Calculated properties

BaIn₂P₂(101̄0) slab [P6₃/mmc], top layer In (out of InP), then P (out of InP) and Ba | r2SCAN+rVV10 | work function 3.05 eV
ZrMoN₂(1 0 1) slab [Pnma], top layer Zr, then N | r2SCAN | work function 3.51 eV
L21 Co₂TiAl(1 1 0) slab, top layer Co₂TiAl, then Co₂TiAl | r2SCAN | work function 4.51 eV
YIrSi₃(1 0 1) slab [I4mm], top layer half a layer of Y, then Si | r2SCAN | work function 3.44 eV
SrMg₄Pd(1 0 0) slab [Pmma], top layer half a layer of Mg, then Mg and SrMgPd | r2SCAN | work function 3.29 eV
LaAuGe(101̄2) slab [P6₃mc], top layer Ge, then Au and 2 La | r2SCAN | work function 3.66 eV
YPt2 [Fd-3m], (110) surface, ending in half a plane of Pt over YPt | r2SCAN | work function 4.01 eV
La₃InB(1 1 1) slab [Pm3̄m], top layer half a layer of B, then La₃In | r2SCAN | work function 3.32 eV
Fe₁₄CoAl(1 1 1) slab [Cmmm], top layer Fe₇Co, then Fe₇Al | r2SCAN | work function 4.86 eV
SmAuGe(101̄2) slab [P6₃mc], top layer half a layer of Au, then Ge | r2SCAN | work function 4.16 eV
DyPdIn [P-62m], (10-10) surface, ending in DyPdIn over In | r2SCAN | work function 3.81 eV
WFe₄Pt(1 0 0) slab [F4̄3m], top layer half a layer of Pt, then 2 Fe | r2SCAN | work function 4.58 eV